DFT results

crystal  case  functional  remark  result
amorphous SiO2 surface with an OH density of 4.1 nm⁻²  reaction O-[C3H9Si]* + Hf(MeCp)2Me2 → O-Hf(MeCp)2Me* + [C3H9Si]Me (Hf(MeCp)2Me2 = dimethylbis(methylcyclopentadienyl)hafnium) at a full inhibitor layer of (dimethylamino)trimethylsilane (bound by SiMe3(NMe2) + H* → SiC3H9* + C2H7N; 2.8 per nm²), in-plane cell area 1.45 nm², pressure of the gas 10 Pa  transition-state theory on r2SCAN+rVV10  not checked against measurements; a higher saddle may lie on the way; one patch of a glass that a learned potential made; the slab has a lower form; with estimated vibrations  log10 of the net rate per site in s⁻¹, ignoring competing reactions (150 °C) -33.2; log10 of the net rate per site in s⁻¹, ignoring competing reactions (250 °C) -27.3; log10 of the net rate per site in s⁻¹, ignoring competing reactions (350 °C) -23.3
β-Si3N4(0001) surface with OH and NH densities of 6.0 and 6.0 nm⁻², respectively  reaction Mo(CO)6 → Mo(CO)5* + CO, in-plane cell area 1.50 nm², pressure of the gas 10 Pa  transition-state theory on HSE06-D3(BJ)//r2SCAN+rVV10  r2SCAN+rVV10 missed its lab check on sticking probabilities; the slab has a lower form  log10 of the net rate per site in s⁻¹, ignoring competing reactions (150 °C) -10.6; log10 of the net rate per site in s⁻¹, ignoring competing reactions (250 °C) -8.6; log10 of the net rate per site in s⁻¹, ignoring competing reactions (350 °C) -7.2; log10 of the net rate per site in s⁻¹, ignoring competing reactions (450 °C) -6.2